Simulation summary

RhNi3Se8 (space group P-3m1), sheet, 1 layer
functional: HSE06+D3(BJ)
remark: doubtful: it includes the strain energy of another functional's geometry
formation energy: -0.19 eV atom⁻¹

Ag8SbAsP (space group C2)
functional: PET-MAD-S 1.6 (machine-learned potential)
formation energy: 0.14 eV atom⁻¹

ordered Hf0.5Ti3.5CN (space group Pmm2, orthorhombic), point defect P_C (site 2 of 2), 1 of 8 replaced
functional: r2SCAN
substitutional energy: 0.56 eV

Mo3Ta (space group Immm, orthorhombic)
functional: PET-OMAD-S (machine-learned potential)
volume per atom: 15.8 Å^3/atom

Ag3AuSe2 (space group R32), (10-10) surface, 8.4 Å film
functional: PBEsol
IP: 5.38 eV

Fe7Ir (space group I4/mmm, tetragonal), point defect Vac_Fe (q = 0) (site 2 of 3), 32-atom simulation cell
functional: r²SCAN+rVV10
density of electronic states g(E) within roughly 0.4 eV on either side of the Fermi level: 0.650 states/eV per atom
spin polarization near the Fermi level: -48.24 %
net μ_spin per cell: 77.95 Bohr magnetons
largest local spin magnetic moment μ_spin: 3.023 Bohr magnetons

B2CLa (space group R-3m, rhombohedral), point defect Vac_La (q = 0) (3-fold site), 48-atom supercell, referenced to the pure elements
functional: HSE06
remark: doubtful: it includes the strain energy of another functional's geometry
formation enthalpy: 5.38 eV

hafnium germanate (space group P4/nbm, tetragonal), point defect Vac_Ge (q = 0), 48-atom simulation cell
functional: r2SCAN
mean radial displacement of the defect's first coordination shell (positive outward): -0.005 angstrom
largest displacement magnitude among host-lattice atoms: 0.276 angstrom